compound & case & functional & shortest adsorbate–surface In–Pt distance [Å] \\
\hline
In(CH3)3 on bare Pt(111) & coverage 0.94 per nm², reacted: split into InCH3 (on Pt) and 2 × CH3 (on Pt), 2 In-C bonds opened & rev-vdW-DF2 & 2.64 \\